Computed values

Crystal, Space group, Theory, Result
Mg2Pd5Si, Pbam, r2SCAN, interband ε2 (3 eV) 9.4; interband ε2 (5 eV) 5.7
La3SbTe2, P-3m1, r²SCAN+rVV10, resistivity times mean free path along worst axis 21.2 ×10⁻¹⁶ Ω m²